First-principles data

Q: What does r2SCAN+rVV10 give for orthorhombic ZrNbO4F (space group P2221, orthorhombic)?
A: The net magnetic moment is 0.0 μB per atom.

Task: estimate the DFT-r2SCAN result for rhombohedral BaRh12Si6 (space group R-3m, rhombohedral).
Answer: net magnetic moment 0.0 μB per atom